## Ti2HfC3 [#71]
r2SCAN results
mean atomic volume: 11 Å³/atom

## ZrPdNiGa [#216]
HSEsol results
D(E) averaged from about 0.2 eV below to about 0.2 eV above EF: 0.555 states/eV per atom
average electron speed at the Fermi level: 4.265 10⁵ m/s